Simulation summary

gaseous SnF(hmds) (name: (bis(trimethylsilyl)amido)fluorotin) was studied in PBE0-D3(BJ)//ωB97X-D3(BJ) (remark: not checked against measurements), where its vertical ionization energy equals 8.53 eV, its adiabatic ionization energy equals 7.87 eV, its vertical electron affinity equals 0.72 eV, its adiabatic electron affinity equals 1.08 eV and its anion vertical detachment energy equals 1.45 eV. A niobium-on-hafnium substitution neighboring a carbon-on-oxygen substitution in monoclinic HfO2 (No. 14) (charge 0, spin 1/2, on the O site with 4 Hf at a mean 2.20 Å, about C1 symmetry, nucleus: Nb with 6 O at 1.95 to 2.30 Å and 1 C at 2.00 Å, part of the defect, 2.0 Å from the atom with the most spin) was studied in r2SCAN on HSE06 geometries (remark: this charge is never the stable one), where its net spin on the atom (in its Voronoi cell) equals -0.010 electrons. Within PBEsol ΔSCF on r2SCAN geometries, a Ti atom (bonded to 5 N at 2.06 to 2.15 Å and 1 O at 2.12 Å; bonded to the added O; 2.2 Å into the electrode from the electrode's outer plane) at O on N's site (in the electrode's outer plane) in a stack of amorphous SiO2 film with TiN(001) top and bottom electrodes and 1.7 × 10¹⁴ cm⁻² of extra oxygen (remark: atoms' shifts narrowly missed their lab check; one small model of the interface) is found to have a core-level Ti 2p binding-energy shift (relative to the same atom without the defect) of 0.06 eV, an initial-state part of the Ti 2p shift (relative to the same atom without the defect) of 0.10 eV and a final-state (screening) part of the Ti 2p shift (relative to the same atom without the defect) of -0.04 eV. Diffusion of interstitial palladium in cubic Mo3Si (No. 223) was studied in DFT (r2SCAN), where its Bader charge of Pd (in the lowest state) equals -1.62 e, its magnetic moment of Pd (in the lowest state) equals 0 μB, its relaxation volume (in the lowest state) equals 23.1 Å³, its shortest Pd-Si distance (in the lowest state) equals 2.11 Å and its shortest Pd-Mo distance (in the lowest state) equals 2.48 Å. An O atom (bonded to 2 In and 2 Zn; 3.97 Å from the defect) at an O vacancy holding one H (charge +1; as H on metal; the missing O was bonded to 3 In and 1 Zn; nearest metals Zn at 1.8 Å, In at 2.2 Å, In at 2.3 Å, In at 2.8 Å and In at 2.9 Å) in a-InZnO (In:Zn = 1:1) was studied in LAK on r2SCAN geometries (remark: such values missed their lab check; a learned potential made the glass), where its quadrupole coupling C_Q of ¹⁷O equals 2.59 MHz. An F atom (in a molecule with no bond to the surface; bonded to Cl; one of 2 alike) of intact adsorbed ClF3 on a-Al2O3 (7.2 F/nm²) (adsorbed at an areal density of 0.90/nm²) was studied in HSE06 ΔSCF on r2SCAN+rVV10 geometries (remark: not checked against measurements; one small patch, and a learned potential made the glass; the surface is metastable, as it has a lower form; partly dissociated, with a bond stretched by over 18%; a bond of the surface opens; less sure, as electrons probably drifted into a level that the hole pulls down), where its core-level F 1s binding-energy shift (relative to F bonded to Cl in gaseous ClF3, a mean over 2 such atoms) equals 0.60 eV. Within hybrid DFT (HSE06), a native oxygen interstitial neighboring a tin-on-indium substitution in bixbyite In2O3 (No. 206) (minimum-energy configuration at every charge state) (remark: the pair may not be bound; not checked against measurements) is found to have a relaxation volume (charge +2, Fermi level at the valence band top) of 9.7 Å³ and a relaxation volume (charge +2, Fermi level at the conduction band bottom) of 21.5 Å³. Within r2SCAN+rVV10, the MoCl5/GaN(10-10) adsorption system with a bare substrate (non-dissociative adsorption, θ = 1.01 nm⁻²) (remark: partly dissociated, with a bond stretched by over 18%; at best metastable, as a reacted form is lower in r2SCAN+rVV10) is found to have a deformation energy of the surface of 2.01 eV, a deformation energy of the adsorbate of 4.65 eV, an interaction energy of the deformed adsorbate and surface of -11.31 eV, a nonlocal dispersion term of the adsorption energy of -0.72 eV, a zero-point energy change on adsorption of 0.03 eV and a highest harmonic wavenumber of the adsorbate of 379 cm-1. a perovskite CaTiO3/CaHfO3 (111) superlattice (cation planes per layer: 2/2, stress: zero, SG Pc) was studied in r2SCAN+rVV10 (remark: not checked against measurements), where its mean bond length of Ca equals 2.450 Å, its shortest bond of Ca equals 2.301 Å, its effective coordination number of Ca equals 7, its largest displacement of Ca from its ideal site equals 0.35 Å, its mean bond length of Ti equals 1.971 Å and its shortest bond of Ti equals 1.935 Å. B on Al's site next to Zr on Al's site in wurtzite AlN (P63mc) (charge -1, spin 1, about Cs symmetry) was studied in r2SCAN on HSE06 geometries (remark: sensitive to the k-mesh), where its net spin on all the Al atoms equals 0.53 electrons, its net spin on all the B atoms equals 0.02 electrons, its net spin on all the N atoms equals 0.51 electrons and its net spin on all the Zr atoms equals 0.94 electrons. Be-substituted BAs (F-43m, B-site dopant fraction 3.12%, dopant concentration 1.1×10²¹ cm⁻³) (neutral dopants in a periodic supercell, undoped r2SCAN lattice parameters, without SOC) was studied in LAK on r2SCAN geometries (remark: not checked against measurements), where its Fermi level below the valence band edge (undoped host with as many holes in rigid bands) equals 0.386 eV and its density of states at the Fermi level (undoped host with as many holes in rigid bands) equals 4.8e+21 per eV per cm³. Within DFT (r2SCAN), interstitial F at the (114)[1-10] symmetric tilt grain boundary in C11b WSi2 (one solute atom per 0.82 nm²) (remark: not checked against measurements; on the faces it's nearly two separate defects) is found to have a Rice-Wang change in the work of separation per solute atom (negative if embrittling) (solute at its most stable site on either fracture surface) of -3.90 eV and a change in the work of separation per area (solute at its most stable site on either fracture surface) of -0.77 J/m². Within r2SCAN ΔSCF, a hafnium-on-gallium substitution in GaP (charge +1, atom: P with 4 Ga at 2.36 Å, 4.5 Å from the defect) (remark: such values missed their lab check, which had only other elements; one k-point can split like atoms by about 0.3 eV) is found to have a core-level P 2p binding-energy shift (relative to the perfect crystal) of 0.28 eV, an initial-state part of the P 2p shift (relative to the perfect crystal) of 0.28 eV and a final-state (screening) part of the P 2p shift (relative to the perfect crystal) of 0.00 eV. An In atom (bonded to 5 O; to 6 O without the defect; 2.31 Å from the defect) at an O vacancy (charge +2; the missing O was bonded to 4 In; nearest metals In at 1.8 Å, In at 2.3 Å, In at 2.5 Å, In at 2.8 Å and Ga at 3.5 Å) in amorphous In-Ga oxide (In:Ga = 2:1) was studied in HSE06 on r2SCAN geometries (remark: such values missed their lab check, which had only other elements; a learned potential made the glass; includes a lasting rearrangement of the glass), where its quadrupole coupling C_Q of ¹¹⁵In equals -319 MHz. The recoil ejection of H from the surface of reconstructed amorphous SiO2 with free OH, plus 5.5 HF per nm² (kick along the outward normal to the H atom and not to its ligands, which has 1 H-F bond to the surface or its ligands and lies 2.42 Å below the highest atom, 1.45 nm² cell at 0 K, one trajectory after a recoil of 6.378 eV) was studied in r2SCAN molecular dynamics (remark: a learned potential made the glass), where its gain in potential energy (at 35.71 fs) equals 5.92 eV. a 6-atom tantalum nucleus on the clean ZrN(100) surface (minimum-energy configuration found, non-reacted with the surface) was studied in RPBE (remark: the same calculation in r2SCAN+rVV10 missed its lab check; a larger cell may hold a lower, longer shape; the program warned about an electronic state), where its energy to detach one atom as an isolated adatom equals 2.19 eV.